Within AM05, CoSi$_{31}$ in P1, No. 1 (two solute atoms far from each other) is found to have a theoretical gap between filled and empty levels of 0.000 eV. A substitutional lithium impurity at the tin site in rutile tin dioxide (substituted fraction x = 1/8) was studied in vdW-DF, where its theoretical gap between filled and empty levels equals 0.000 eV.